First-principles data

- Zn$_{2}$SnO$_{4}$ (P$_{4122}$) with 6.25% of the Sn atoms replaced by Sb (7.7×10²⁰ cm⁻³), periodically doped with neutral impurities, r2SCAN cell parameters from before doping, excluding SOC: r²SCAN (remark: the same calculation in HSE06 missed its lab check) theoretical dopant-induced band-gap change ΔE$_{g}$ between host-derived band edges -0.059 eV
- TS2 for cleavage of the Cd–S bond of the CdS model cluster Cd(OH)(H$_{2}$O)$_{2}$-SH by HF in water, 3 further explicit waters, etchant at 1 mol/L, a path on which the metal first binds the new group; at this point: Cd-S breaks: ωB97M-V/SMD//B3LYP-D4 Wiberg bond index (WBI) for the Cd-S bond to the departing group 0.03, charge of the central Cd in Knizia's intrinsic atomic orbital scheme 1.59 e, leaving S atom charge (IAO) -0.80 e
- HfO$_{2}$(001) (monoclinic, clean surface), Xe atom (bonded to 2 F) of intact adsorbed XeF2, surface coverage 0.95 nm⁻²: r2SCAN on r2SCAN+rVV10 geometries (remark: the surface is metastable, as it has a lower form; at best metastable, as a reacted form is lower) ground-state Bader charge of Xe 1.21 e
- a free-standing (001) film of 6 cation layers cut from monoclinic (P21/c) Hf0.5Zr0.5O2, Hf and Zr in alternate planes, 2×1 cell, bare, doped with 1 Ti for Hf per 53 Å² cell, dopants in the middle layers: r2SCAN+rVV10 (remark: not checked against measurements) mean Ti ECoN 5.2, mean titanium bond length ⟨d⟩ 1.953 Å, mean net atomic charge of Ti from Bader analysis 2.34 e, mean per-bond change in bond vector at large distances from the dopants 0.03 Å
- Ti substituting for one N atom 4.3 Å below the (100) surface of TiN, off-site relaxation of Ti: rev-vdW-DF2 (remark: run without spin, though it may be magnetic) height of Ti relative to the top atomic plane of the clean surface -4.74 Å, off-site displacement of Ti 1.05 Å, shortest Ti–N distance 2.11 Å, distance between Ti and its nearest Ti neighbour 2.14 Å, AIM atomic charge q_Ti 0.37 e, largest atomic displacement in the host lattice 0.49 Å
- gas-phase abstraction reaction of Si(OCH$_{3}$)$_{4}$ with CH$_{3}$ to give Si(OCH$_{2}$)(OCH$_{3}$)$_{3}$ and CH$_{4}$: transition-state theory with Eckart tunneling on PW6B95-D3(BJ)//ωB97X-D3(BJ) log₁₀[k$_{∞}$(100 °C)/(cm³ molec⁻¹ s⁻¹)] -16.9, log₁₀[k$_{∞}$(200 °C)/(cm³ molec⁻¹ s⁻¹)] -16.2, log₁₀[k$_{∞}$(300 °C)/(cm³ molec⁻¹ s⁻¹)] -15.6, log₁₀[k$_{∞}$(400 °C)/(cm³ molec⁻¹ s⁻¹)] -15.2
- CuAu-I ordered In$_{0.5}$Ga$_{0.5}$As in P$\bar{4}$m2, carbon substitutional on arsenic complexed with a carbon substitutional on arsenic, alloy with ordered site occupancies, energetically preferred defect structure taken separately for each charge: DD-r2SCAN (remark: the pair may not be bound; not checked against measurements) minimum eigenvalue of the elastic dipole tensor P(q = -2), electron chemical potential at the VBM (positive for a defect that expands the host) -26.4 eV, second-largest principal value of the elastic dipole tensor P$_{ij}$ at q = -2 with the Fermi level at the valence band edge (positive sign for expansion) -24.0 eV, maximum eigenvalue of the elastic dipole tensor P$_{ij}$ for q = -2 and E$_{F}$ = E$_{VBM}$ (positive = expansive) -19.4 eV
- one O atom on free-standing monolayer h-BN with a 21.8° tilt boundary of pentagons and heptagons, with B-B bonds, the relaxed defect's two sides differ, and one is called the upper: r2SCAN+rVV10 (remark: r2SCAN+rVV10 missed the one such barrier measured; bonds of the sheet break open) E(TS) − E(sheet) − E(free atom) for passage through the sheet -4.77 eV, energy relative to ½ O$_{2}$ at the transition state for passing through -1.97 eV, energy relative to an adatom on the pristine sheet, at the transition state for passing through -3.23 eV
- diamond cubic elemental silicon in Fd$\bar{3}$m, substitutional indium dopant complexed with a substitutional selenium dopant, charge 0, spin 1/2, about C3v symmetry, nucleus: Si with 4 Si at 2.36 Å, 3.71 Å from the atom with the most spin, mean of 6 alike: r2SCAN on HSE06 geometries (remark: probably depends on the cell's size; the isotropic part lacks core polarization) isotropic hyperfine constant a(²⁹Si) -16.8 MHz, anisotropic ²⁹Si hyperfine constant b (A∥ = a + 2b) -0.91 MHz
- reaction Cu(iPr-amd)* → Cu(CH3CH(CH3)NC(CH2)NCH(CH3)CH3)* + H* on Al/Cu-terminated η2-CuAl(001) (axes b < c < a), iPr-amd: N,N'-diisopropylacetamidinate: harmonic transition-state theory on RPBE//rev-vdW-DF2 log10 k$_{f}$(200 °C) in s⁻¹ -2.2, log10 k$_{f}$(300 °C) in s⁻¹ 0.4, log10 k$_{f}$(400 °C) in s⁻¹ 2.3, log10 of the reverse reaction rate per site in s⁻¹ at unit coverages and 300 °C 3.3, log10 γ at 300 °C, γ = reaction probability per gas-surface collision 0.0
- gas-phase dissociative electron attachment e⁻ + S(NMe2)2 → S(NMe2) + NMe2⁻: r2SCAN-D4//ωB97X-D3(BJ) (remark: not checked against measurements) thermodynamic threshold (T = 0 K) 1.38 eV
- bare rutile TiO2(110), ordered monolayer of the phosphonic acid C7H9O3P (R-PO(OH)2 → RPO3H* + H*, R = benzyl, H* on a surface anion), 2.61 molecules per nm², 1 per cell: rev-vdW-DF2 (remark: this kind of calculation missed its lab check; sensitive to the slab's thickness; such tilts were far too large) angle between the chain axis and the surface normal 56 deg
- the gas-phase dissociative electron attachment e⁻ + Zr(OMe)4(OMe2) → Zr(OMe)3(OMe2)⁻ (as loosely held pieces) + OCH3: ωB97M-V//ωB97X-D3(BJ) (remark: not checked against measurements) thermodynamic threshold (T = 0 K) 4.81 eV
- polar o-HfO$_{2}$ co-doped on the cation sublattice with Ba (6.25%) and Ta (12.5%), at zero stress, single quasirandom Hf$_{26}$Ta$_{4}$Ba$_{2}$O$_{64}$ supercell without domain walls, tensor axes: 1 long axis, 3 along P (P = 0 in fluorite): r²SCAN (remark: not checked against measurements) elastic modulus C11 287 GPa, elastic modulus C22 349 GPa, elastic modulus C33 338 GPa, elastic modulus C23 112 GPa, elastic modulus C13 80 GPa, elastic modulus C12 109 GPa
- diantimony tritelluride (Sb$_{2}$Te$_{3}$), lattice Te atom given an initial recoil energy, tetradymite structure, 3-fold coordinated by Sb, 140-atom supercell at 0 K, r2SCAN+rVV10 lattice constants, recoil ~3° from [0001] and 53° from a bond direction, impact parameter 2.3 Å with the Te atom 3.8 Å ahead, single trajectory at 11.9 eV recoil energy: HSE06 on r2SCAN geometries (remark: not checked against measurements) maximum potential energy along the trajectory relative to the perfect crystal 9.14 eV
- zinc-blende indium monophosphide in F$\bar{4}$3m, cobalt substitutional on indium, ground-state configuration in each charge state: DD-r2SCAN relaxation volume for q = -1, E$_{F}$ at the VBM -15.2 Å^3, relaxation volume of the defect with charge -1, electron chemical potential at the CBM -29.2 Å^3, formation energy shift per percent of tensile biaxial (001) strain, q = -1, at E$_{F}$ = E$_{V}$ 61 meV/%, strain derivative of the defect formation energy under uniaxial tension along [110], charge state -1, Fermi level at the VBM 30 meV/%
- amorphous InGaO_x (In/Ga = 2/1), O atom (bonded to 3 In and 1 Ga at 1.88 to 2.33 Å), pristine structure from quench run 5: r²SCAN (remark: such values missed their lab check; a learned potential made the glass) electric quadrupole coupling constant C_Q of the O-17 nucleus 2.18 MHz, EFG asymmetry parameter η 0.40
- the aqueous cleavage of the Si-N bond of Si(OSiH3)2(NH2)-NHSiH3 (a cluster model of silicon oxynitride) by H2F3⁻, 3 further explicit waters, etchant at 1 mol/L, an alternative to the lowest path found, associative path: PBE0-D3(BJ)/SMD//B3LYP-D4 (remark: this method missed its lab check; ωB97M-V's Si-N barriers are far below those from measured etch rates) overall free-energy barrier ΔG‡ (25 °C, largest climb from the reactants or any earlier minimum) 50.7 kJ mol⁻¹
- (NH$_{2}$ + H)/AlN(10$\bar{1}$0) at full coverage (one NH$_{2}$ atop each surface Al, one H atop each surface N), band of the bend of NH bonded to three Al (the 3rd highest in wavenumber of 4 such; one mode per cell) at the reacting site after the step N-H* + HfCl4 → N-HfCl3* + HCl, slab model with a cell area of 0.9 nm²: rev-vdW-DF2 (remark: the product may have lower forms) vibrational frequency in the harmonic approximation 943 cm⁻¹
- amorphous InZnO_x (In/Zn = 1/5), Zn atom (bonded to 3 O and 1 H; to 4 O without the defect; 1.82 Å from the defect) at an O vacancy holding one H (charge -1; as H on metal; the missing O was bonded to 1 In and 3 Zn; nearest metals Zn at 1.8 Å, Zn at 2.0 Å, Zn at 2.2 Å, In at 2.7 Å and Zn at 3.0 Å): LAK on r2SCAN geometries (remark: such values missed their lab check; a learned potential made the glass; it may ionize in a larger cell; metals trap two of the electrons, and in HSE06 such forms are almost never as stable as charge +1; includes a lasting rearrangement of the glass) ⁶⁷Zn quadrupole coupling C_Q (eQV_zz/h) 24.6 MHz
- a-Ga$_{2}$O$_{3}$, O atom (bonded to 3 Ga; 3.61 Å from the defect) at an O vacancy holding one H (charge +1; as H on metal; the missing O was bonded to 3 Ga; nearest metals Ga at 1.8 Å, Ga at 2.2 Å, Ga at 2.3 Å, Ga at 3.1 Å and Ga at 3.6 Å): r²SCAN (remark: such values missed their lab check; a learned potential made the glass) electric quadrupole coupling constant C_Q of the O-17 nucleus 4.83 MHz, EFG asymmetry parameter η 0.56
- SiH3N(CH3)2 adsorbed on Si-terminated MnP-type RhSi(011) (axes b < a < c) precovered with 3.8 CH2CHCH2 per nm², 1.58 nm² cell: rev-vdW-DF2 (remark: the layer rearranges into a higher form than its reference, and a lower one may exist; an adsorbed state may be short-lived; it may split as it lands; the layer has a lower arrangement that the search missed) Bader charge on the adsorbate (net) 0.02 e, change in work function due to adsorption -0.05 eV, largest harmonic frequency of the adsorbed species 3056 cm⁻¹
- OH-terminated α-Al$_{2}$O$_{3}$(0001) with 15.3 bridging OH nm⁻², band of the O-H stretch of hydrogen-bonded OH bonded to two Al and Zn (the higher in wavenumber of 2 such; one mode per cell) at the reacting site after the step O-SiMe3* + ZnEt2 → O-ZnEt* + SiMe3Et (earlier: SiMe3(NMe2) binds at O-H and loses NMe2 as HNMe2), slab model with a cell area of 1.4 nm²: r2SCAN+rVV10 (remark: not checked against measurements; the product may have lower forms) absolute IR intensity A per cell (E-field perpendicular to the surface) 0.6 km/mol
- a-In$_{2}$O$_{3}$, O atom (neighbours In at 2.12 Å (which has 6 O), In at 2.15 Å (6 O), In at 2.21 Å (6 O)), pristine structure from quench run 5: LAK ΔSCF on r2SCAN geometries (remark: not checked against measurements; a learned potential made the glass) XPS chemical shift ΔE$_{b}$ of the O 1s level relative to its mean in the defect-free film -0.03 eV
- orthorhombic Sb2Se3 in Pnma, interstitial Ta, in the growth that favours it most, with chemical potentials relative to the elements of -1.85 eV for Ta: r2SCAN+rVV10 with HSE06 band edges (remark: a lower state may be missing; not checked against measurements) E$_{f}$(q = +4, E$_{F}$ = E$_{VBM}$) -0.81 eV, E$_{f}$(q = +3, E$_{F}$ = E$_{VBM}$) 0.23 eV, E$_{f}$(q = 0, E$_{F}$ = E$_{VBM}$) 2.89 eV, E$_{f}$(q = -1, E$_{F}$ = E$_{VBM}$) 3.69 eV
- gaseous ICl2, name: iodine dichloride: binary-encounter-Bethe (BEB) theory on G0W0 levels//ωB97X-D3(BJ) (remark: not checked against measurements) ionization rate constant K$_{iz}$ for Maxwellian electrons at T$_{e}$ = 2 eV 3.3e-16 m³/s, ionization rate constant K$_{iz}$ for Maxwellian electrons at T$_{e}$ = 3 eV 2.9e-15 m³/s, ionization rate constant K$_{iz}$ for Maxwellian electrons at T$_{e}$ = 5 eV 1.9e-14 m³/s, ionization rate constant K$_{iz}$ for Maxwellian electrons at T$_{e}$ = 10 eV 9.5e-14 m³/s
- α-quartz germanium(IV) oxide in P3$_{1}$21, missing germanium atom, net magnetization 1 μB (q = -3), 0 μB (q = -4): DD-r2SCAN (remark: one charge is never the lowest (negative U); an unsure charge correction; one vibration describes it poorly; such values missed their lab check) Huang–Rhys factor in charge state -3, starting from the geometry of charge state -4 160, effective phonon energy ħΩ in charge state -3, along the -3/-4 configuration coordinate 16 meV, Huang–Rhys factor in charge state -4, starting from the geometry of charge state -3 48, effective phonon energy ħΩ in charge state -4, along the -3/-4 configuration coordinate 28 meV, full width at half maximum of the emission band at 0 K for electron capture at charge -3 0.42 eV, 0 K emission peak width (FWHM) for capture of a VBM hole by the -4 charge state 0.51 eV
- MgO in Fm-3m, N on O's site next to a vacancy of O, charge 0, spin 1/2, about C2v symmetry, nucleus: O with 6 Mg at 2.09 to 2.14 Å, 2.09 Å from the atom with the most spin: r2SCAN on HSE06 geometries (remark: in a test radical the isotropic part was over 25% off the all-electron value) ¹⁷O A$_{iso}$ -18.4 MHz, ¹⁷O anisotropic HFCC A$_{aniso}$ (A∥ = A$_{iso}$ + 2A_aniso) -3.58 MHz
- PtAl in P2$_{1}$3, suspended (100)-oriented film, 0.73 nm in thickness,, 6 atomic planes, top and bottom both Al/Pt-terminated, each 0.92 Å from the next Al/Pt layer inward as cut, ordered overlayer of 4.2 H adatoms per nm² on the upper surface: PBEsol on rescaled r2SCAN geometries (remark: not checked against measurements) hydrogen adsorption energy ΔE$_{ads}$ per adatom (referenced to ½ H$_{2}$, negative if favorable, without zero-point correction) -0.41 eV
- reactant complex of the gas-phase abstraction MoHCp(CO)3 + CH3 → MoCp(CO)3 + CH4, S = 1/2: ωB97X-D3(BJ) interatomic distance R(Mo-H) for the bond cleaved during the reaction 1.70 Å, Mo-H Mayer bond order (bond broken by the reaction) 0.72, d(C–H) for the bond formed by the reaction 3.64 Å, C-H Mayer bond order (bond formed by the reaction) 0.00
- NH on Al/Ni-terminated NiAl(110) with 7.5 preadsorbed Al(CH$_{3}$) per nm², periodic surface cell of 0.94 square nanometres: r2SCAN+rVV10//rev-vdW-DF2 (remark: the same calculation in rev-vdW-DF2 missed its lab check on clean surfaces; an adsorbed state may be short-lived) E$_{form}$ using NH$_{3}$ gas and H$_{2}$ gas as references 0.26 eV, weakening of adsorption relative to the clean surface (positive if weaker) 0.61 eV
- amorphous GaZnO_x (Ga/Zn = 1/2), H atom (neighbours Ga at 1.55 Å (which has 3 O), Zn at 1.89 Å (3 O); nearest O at 2.32 and 2.70 Å; H at 2.15 Å) at an O vacancy holding two H (charge 0; as two H on metals; the missing O was bonded to 2 Ga and 1 Zn; nearest metals Zn at 1.7 Å, Ga at 2.3 Å, Ga at 2.3 Å, Zn at 3.4 Å and Ga at 3.4 Å): HSE06 on r2SCAN geometries (remark: such values missed their lab check, which had only other elements; a learned potential made the glass) ²H C_Q 0.081 MHz, EFG asymmetry parameter η 0.30